First-principles data

Q: What does collision theory for hard spheres 5 Å across give for the gas-phase reaction Al(CH3)3 + Si(O)(OSiH3)3 → Al(CH2)(CH3)2 + Si(OH)(OSiH3)3 (second reactant: a molecular model of a non-bridging oxygen, which is an Si-O radical; surface modeled: silica) (remark: not checked against measurements; no saddle was found, and the real rate may be far lower; the pair has a much lower bound form, so the molecule may stay on the site instead; the pair may be trapped as a complex)?
A: The log10 of an upper bound on the rate constant in cm³ molecule⁻¹ s⁻¹ (100 °C, high-pressure limit) is -9.5, the log10 of an upper bound on the rate constant in cm³ molecule⁻¹ s⁻¹ (200 °C, high-pressure limit) is -9.5, the log10 of an upper bound on the rate constant in cm³ molecule⁻¹ s⁻¹ (300 °C, high-pressure limit) is -9.4 and the log10 of an upper bound on the rate constant in cm³ molecule⁻¹ s⁻¹ (400 °C, high-pressure limit) is -9.4.

Task: estimate the r2SCAN with semicore states result for a Zn atom (bonded to 4 O at 1.95 to 2.02 Å) (the higher in coupling of 2 such) in amorphous In-Zn-O with In:Zn = 1:3 (defect-free, quenched sample 2) (remark: such values missed their lab check; a learned potential made the glass).
Answer: quadrupole coupling C_Q of ⁶⁷Zn -11.9 MHz

Task: estimate the DD-RSH-CAM result for F on O's site in HfZrO4 (P-1) (an ordered alloy, on the 2i site with 1 Hf + 2 Zr + 1 O neighbours at a mean 2.20 Å) (remark: a further charge may be stable; this method missed its lab check).
Answer: highest stable charge 1 e and lowest stable charge 0.00 e

Task: estimate the PBEsol on r2SCAN geometries result for Cu_i in amorphous La2O3 (charge +2, Fermi level at mid-gap, mean over cells' lowest sites) (remark: not checked against measurements; a learned potential made the glass; the glass settled further in some cells).
Answer: solution energy (against bulk Cu) 1.64 eV and solution energy (against a free Cu atom) -2.43 eV

Task: estimate the RPBE on rescaled rev-vdW-DF2 geometries result for Ge substituting for one Si atom at a depth of 0.5 Å in Si-terminated tetragonal MoSi2(112) (remark: the same calculation in rev-vdW-DF2 missed its lab check on pure metals).
Answer: substitution energy (Ge taken from solid Ge, Si returned to solid Si) 0.08 eV and segregation energy (from the like site 4.4 Å deep, negative if this site is favored) -0.58 eV

Q: What does RPBE//rev-vdW-DF2 give for the reaction CH3CH2CH2CH2* → CH3CH2CH2CH* + H* on Ir(211) (remark: not checked against measurements)?
A: The reaction energy (each species adsorbed separately) is -0.53 eV.

Task: estimate the HSE06 + transition-state theory with r2SCAN prefactors result for H interstitial in low-density amorphous InGaZnO4 (5.53 g/cm³) (168-atom sample no. 8) (remark: a learned potential made the glass; the activation energy is too high, to judge by measurements).
Answer: log10 of the defect's diffusivity in cm²/s (charge +1, at 100 °C) -19.9, log10 of the defect's diffusivity in cm²/s (charge +1, at 200 °C) -15.9, log10 of the defect's diffusivity in cm²/s (charge +1, at 300 °C) -13.2 and log10 of the defect's diffusivity in cm²/s (charge +1, at 400 °C) -11.4

Task: estimate the r2SCAN+rVV10 result for an I atom (bonded to Ni and Al of the surface) of reacted SiI4 (split into Si (on Al and Ni) and 4 × I (on Al and Ni)) on clean NiAl(110) (coverage 1.08 per nm²) (remark: other products may be lower).
Answer: bond length I-Ni (to the surface) 2.60 Å, bond length I-Al (to the surface) 2.97 Å and height above the adsorbate-free surface's top heavy atom 2.4 Å

Task: estimate the r2SCAN on r2SCAN+rVV10 geometries result for a surface Hf atom (bonded to 6 O, and to O of the adsorbate; 3.2 Å below the adsorbate-free surface's top heavy atom) beside intact adsorbed tBuCOOH on a-HfO2 (6.7 OH/nm²) (coverage 0.84 per nm²) (remark: one small patch, and a learned potential made the glass; at best metastable, as a reacted form is lower).
Answer: Bader charge of Hf (ground state) 2.65 e and Bader charge of Hf (with the core hole, counting its charge) 2.80 e

Q: What does hybrid DFT (HSE06) give for O on Ge's site in diamond-cubic Ge (Fd-3m) (charge -1, 1 unpaired electron, O relaxed off the site, like an interstitial beside a vacancy) (remark: from a small supercell, whose images affect the defect strongly; rough, as an atom is too loosely held to be harmonic)?
A: The on-site force constant of O (softest direction) is 0.7 eV/Å², the on-site force constant of O (intermediate direction) is 4.0 eV/Å² and the on-site force constant of O (stiffest direction) is 25.9 eV/Å².

Task: estimate the HSE06-D3(BJ)//r2SCAN+rVV10 result for the reaction C2H5* + H2 → C2H6 + H* at a full inhibitor layer of iodoethane (bound by EtI + H* → C2H5* + HI; 4.5 per nm²) on a-Al2O3 (7.2 OH/nm²) (1.11 nm² cell) (remark: r2SCAN+rVV10 missed its lab check on layers' densities and losses; one patch of a glass that a learned potential made; the slab has a lower form).
Answer: activation barrier (from the adsorbed state) 3.75 eV, transition-state energy (relative to the separated reactants) 3.61 eV and reaction energy (from the separated reactants to the separated products) -1.15 eV

Q: What does PBEsol ΔSCF on r2SCAN+rVV10 geometries give for a Mg atom (bonded to 7 C, and to 2 Si and Ti of the surface) of intact adsorbed MgCp2 on bare C54-TiSi2(001) (coverage 0.64 per nm²) (remark: its lab check passed, but had no case like this; the thin slab distorts; the surface is metastable, as it has a lower form; partly dissociated, with a bond stretched by over 18%; its calibration, in a metal, may not carry over)?
A: The core-level Mg 2p3/2 binding energy (from the Fermi level, calibrated to one measured line) is 50.64 eV.

Task: estimate the DFT (LDA) result for Pca2₁ ZrO2 with 6.25% Sc on cation sites, compensated by vacancies on 1.56% of O sites (clamped to the polar phase's (001) plane at +3% biaxial strain, in its own lowest orientation, one quasi-random Zr30Sc2O63 cell) (remark: not checked against measurements).
Answer: energy relative to the polar Pca21 film -21.6 meV per formula unit

Q: What does r2SCAN+rVV10 give for a fully strained (unrelaxed in-plane) epitaxial Fe layer on Ag(100) (2 monolayers)?
A: The work function is 3.78 eV, the shortest distance from the first layer to substrate Ag is 2.76 Å, the Bader charge per atom of the first layer is 0.13 e, the magnitude of the top layer's Hirshfeld spin moment per atom is 3.14 μB and the top layer's d-band centre relative to the Fermi level is -1.32 eV.

Task: estimate the CCSD(T)//ωB97X-D3(BJ) result for gaseous TiI3 (name: titanium triiodide) (remark: a large triples correction).
Answer: vertical ionization energy 7.99 eV

Q: What does vdW-DF2 give for PhSH adsorbed on bare Mo(110) (coverage 0.89 per nm², reacted: split into C6H5S (on Mo) and H (on Mo), 1 S-H bond opened) (remark: the same calculation in r2SCAN+rVV10 missed its lab check; other products may be lower)?
A: The reactive adsorption energy from the gas (negative if exothermic) is -2.88 eV.

Task: estimate the HSE06 on r2SCAN geometries result for a Zn atom (bonded to 4 O; 2.86 Å from the defect) at an O vacancy holding one H (charge -1; as H on metal; the missing O was bonded to 2 Ga and 1 Zn; nearest metals Ga at 1.8 Å, Zn at 2.0 Å, Ga at 2.4 Å, Zn at 2.5 Å and Zn at 3.1 Å) in amorphous 1:3:6 indium-gallium-zinc oxide (remark: such values missed their lab check; a learned potential made the glass; it may ionize in a larger cell; metals trap two of the electrons, and in HSE06 such forms are almost never as stable as charge +1).
Answer: quadrupole coupling C_Q of ⁶⁷Zn -20.5 MHz

Task: estimate the r2SCAN+rVV10 result for tetragonal (P42/nmc) HfO2 with Si on 6.25% of the cation sites, with the dopants filling adjacent cation planes in turn, normal to the polar phase's c axis (stress-free, Hf30Si2O64 cell) (remark: not checked against measurements; the tetragonal cell is distorted, and is tetragonal only on average).
Answer: computed band gap (counting any defect levels) 4.9 eV

Task: estimate the DFT (LDA) result for w-GaN:Sc with Sc at 25% of cation sites ((0001) film at +1% biaxial strain, one quasi-random Ga36Sc12N48 cell, single domain) (remark: not checked against measurements).
Answer: elastic constant C11 293 GPa, elastic constant C12 137 GPa, elastic constant C13 121 GPa, elastic constant C33 246 GPa and elastic constant C44 83 GPa

Q: What does DFT (PBEsol) give for Mn segregated to the Σ7 (21-30)[0001] symmetric tilt GB in hexagonal close-packed Ru (substituting for Ru, 3.28 solute atoms per nm²)?
A: The magnetic moment of the Mn solute is 3.46 μB.

Q: What does r2SCAN molecular dynamics give for the recoil ejection of GeH2 from the surface of Si0.5Ge0.5(100)-(2×1):H surface (initially one H per dimer atom) with HF added at a coverage of 0.8 nm⁻² (kick along the outward normal to the group GeH2 as a whole, which has 1 Ge-Si and 1 Ge-Ge bonds to the surface and whose Ge lies 1.38 Å below the highest atom, 1.22 nm² cell at 0 K, one trajectory after a recoil of 5.391 eV)?
A: The force pulling the GeH2 back (at 14.8 fs) is 2.69 eV/Å, the force pulling the GeH2 back (at 29.8 fs) is 3.23 eV/Å, the force pulling the GeH2 back (at 50.8 fs) is 2.97 eV/Å, the force pulling the GeH2 back (at 85.3 fs) is 1.12 eV/Å, the force pulling the GeH2 back (at 154.3 fs) is 0.35 eV/Å and the force pulling the GeH2 back (at 289.3 fs) is 0.03 eV/Å.

Task: estimate the PBE0-D3(BJ) result for the gas-phase reaction GaH2(NHMe) → GaH3 + HN=CH2 (remark: not checked against measurements; the saddle lies below the separated products).
Answer: activation enthalpy at 298 K (one step) 156.5 kJ/mol and activation entropy at 298 K and 1 bar (one step) -8 J/(mol K)

Q: What does ωB97M-V/SMD//B3LYP-D4 with no outer waters give for the aqueous species Co(C3H6NO3)(H2O)4⁺ (octahedral, quartet, ligand bound by 1 amine N and 1 carboxyl O, protonated at alcohol O; ligand, in any protonation state: L-serinate)?
A: The HOMO energy is -9.531 eV, the LUMO energy (may be a diffuse state) is 0.530 eV, the continuum solvation energy is -398.5 kJ/mol and the dipole moment (about the center of mass) is 16.69 D.

Q: What does LAK on r2SCAN geometries give for a Ga atom (neighbours O at 1.84, 1.89, 1.95, 1.97 and 2.20 Å; nearest metal Ga at 2.74 Å; 4.44 Å from the defect) at an O vacancy (charge +1; the missing O was bonded to 3 Ga; nearest metals Ga at 1.7 Å, Ga at 1.9 Å, Ga at 2.1 Å, Ga at 3.0 Å and Ga at 3.5 Å) in amorphous Ga2O3 (remark: not checked against measurements; a learned potential made the glass; the isotropic part lacks core polarization; this form is never the stable one in HSE06)?
A: The isotropic ⁶⁹Ga hyperfine coupling is 69.4 MHz, the principal ⁶⁹Ga hyperfine value (smallest in size) is 65.7 MHz, the principal ⁶⁹Ga hyperfine value (middle in size) is 66.0 MHz and the principal ⁶⁹Ga hyperfine value (largest in size) is 76.6 MHz.